DFT results

Compound & Symmetry & Functional & Remark & Maximum zone-center phonon frequency (no LO-TO splitting) [cm-1] \\
\hline
Sr3Zn4 & Immm & PET-OMAD-S (machine-learned potential) & without LO-TO splitting & 163 \\